Within SevenNet-l3i5 (machine-learned potential), alpha-quartz SiO2 (uniaxial [0001] strain of -2%) is found to have an E_strained − E_unstrained of 1.442 meV/atom and an applied uniaxial stress (σ > 0 for tension) of -1.703 GPa.

Li2TaNbO6 [R-3] (-3% uniaxial strain along [11-20]) was studied in MACE-MPA-0 (machine-learned potential), where its E_strained − E_unstrained equals 6.926 meV/atom and its applied uniaxial stress (σ > 0 for tension) equals -6.682 GPa.

LaBrCl2 [No. 6] (uniaxial [100] strain of -3%) was studied in PBEsol, where its E_strained − E_unstrained equals 2.676 meV/atom and its applied uniaxial stress (σ > 0 for tension) equals -1.052 GPa.

Within PET-MAD-S 1.6 (machine-learned potential), rock-salt LiCl [Fm-3m] (+2% uniaxial strain along [111], other dimensions held) is found to have an E_strained − E_unstrained of 1.451 meV/atom and an applied uniaxial stress (σ > 0 for tension) of 1.359 GPa.

Within PBE, CdZnSSe [No. 156] (under biaxial strain of +2% in the (0001) plane) is found to have an E_strained − E_unstrained of 5.202 meV/atom and a mean in-plane stress (negative in compression) of 1.751 GPa.

Within PET-OMAD-S (machine-learned potential), WSiC2 [No. 8] (uniaxially strained by +1% along [100], zero transverse strain) is found to have an E_strained − E_unstrained of 1.320 meV/atom and an applied uniaxial stress (σ > 0 for tension) of 3.672 GPa.

NbP [No. 109] (under biaxial strain of -2% in the (001) plane) was studied in PBEsol, where its E_strained − E_unstrained equals 15.30 meV/atom and its mean in-plane stress (negative in compression) equals -7.747 GPa.

Ta2O5 [No. 55] (under biaxial strain of -1% in the (001) plane) was studied in PBEsol, where its E_strained − E_unstrained equals 1.184 meV/atom and its mean in-plane stress (negative in compression) equals -0.706 GPa.

Within MACE-MPA-0 (machine-learned potential), TlTe [I4/mcm] (+2% biaxial strain in the (100) plane) is found to have an E_strained − E_unstrained of 2.839 meV/atom and a mean in-plane stress (negative in compression) of 0.613 GPa.

ReMoO5 [No. 9] (under biaxial strain of +2% in the (100) plane) was studied in MACE-MPA-0 (machine-learned potential), where its E_strained − E_unstrained equals 6.641 meV/atom and its mean in-plane stress (negative in compression) equals 4.149 GPa.

Pt3NiCu8 [No. 47] (uniaxial [100] strain of +1.5%) was studied in MACE-MPA-0 (machine-learned potential), where its E_strained − E_unstrained equals 0.811 meV/atom and its applied uniaxial stress (σ > 0 for tension) equals 1.385 GPa.

Within MACE-MPA-0 (machine-learned potential), TiNbO4 [No. 51] (uniaxially strained by -2.25% along [010], zero transverse strain) is found to have an E_strained − E_unstrained of 3.910 meV/atom and an applied uniaxial stress (σ > 0 for tension) of -3.015 GPa.

Within CHGNet 0.3.0 (machine-learned potential), CaLaAuSi3 [Amm2] (-2.25% biaxial strain in the (001) plane) is found to have an E_strained − E_unstrained of 3.243 meV/atom and a mean in-plane stress (negative in compression) of -1.129 GPa.

Cr3Co3Ir2 [No. 187] (under biaxial strain of -0.8% in the (0001) plane) was studied in PET-MAD-S 1.6 (machine-learned potential), where its E_strained − E_unstrained equals 1.941 meV/atom and its mean in-plane stress (negative in compression) equals -3.498 GPa.

Within r²SCAN, TaNbAsP [No. 25] (under biaxial strain of +1.5% in the (001) plane) is found to have an E_strained − E_unstrained of 8.338 meV/atom and a mean in-plane stress (negative in compression) of 5.451 GPa.

Ga2AlAs3 [No. 44] (under biaxial strain of +1% in the (001) plane) was studied in LDA, where its E_strained − E_unstrained equals 1.627 meV/atom and its mean in-plane stress (negative in compression) equals 1.155 GPa.

Ca3SiSe [No. 74] (under biaxial strain of -3% in the (001) plane) was studied in MACE-MPA-0+D3(BJ) (machine-learned potential), where its E_strained − E_unstrained equals 7.761 meV/atom and its mean in-plane stress (negative in compression) equals -1.528 GPa.

Within r²SCAN, In4Al2P3Sb3 [No. 8] (uniaxial [100] strain of +1.2%) is found to have an E_strained − E_unstrained of 0.953 meV/atom and an applied uniaxial stress (σ > 0 for tension) of 0.921 GPa.

Within PET-OMAD-S (machine-learned potential), Be2RuPt [P4/mmm] (+1.2% shear strain between [100] and [001]) is found to have an E_strained − E_unstrained of 0.494 meV/atom and a σ_shear of 1.220 GPa.

WN2 [P-6m2] (+2% uniaxial strain along [1-100], other dimensions held) was studied in PBE, where its E_strained − E_unstrained equals 6.801 meV/atom and its applied uniaxial stress (σ > 0 for tension) equals 11.10 GPa.

WMo3S4Se4 [No. 156] (ε_biax = +2.4% in the (0001) plane, all other strains zero) was studied in GFN1-xTB (tight binding) (remark: doubtful: it relaxed to a cell whose proportions differ from the given one's by over 8%), where its E_strained − E_unstrained equals 11.82 meV/atom and its mean in-plane stress (negative in compression) equals 4.072 GPa.

Hf2ZrTiO8 [No. 8] (uniaxial [001] strain of -1.5%) was studied in PET-OMat-S (machine-learned potential), where its E_strained − E_unstrained equals 2.279 meV/atom and its applied uniaxial stress (σ > 0 for tension) equals -3.618 GPa.

Within PET-OMAD-S+D3(BJ) (machine-learned potential), GaAl4P5 [No. 8] (under biaxial strain of +1% in the (001) plane) is found to have an E_strained − E_unstrained of 1.753 meV/atom and a mean in-plane stress (negative in compression) of 1.403 GPa.

In6As5Sb [No. 6] (applied [010]–[100] shear of +4.5%) was studied in r²SCAN, where its E_strained − E_unstrained equals 5.387 meV/atom and its σ_shear equals 1.315 GPa.